DFT results

## diamond cubic Si (space group Fd-3m), Tl on Si's site, charge 0, spin 1/2, about C3v symmetry
r2SCAN on HSE06 geometries results
remark: probably depends on the cell's size
net spin magnetization summed over all Si sites: 0.93 electrons
net spin magnetization summed over all Tl sites: 0.07 electrons